Computed values

With r2SCAN+U, we obtain for Li5CrBr8 (Cmmm) a calculated bandgap of 2.3 eV.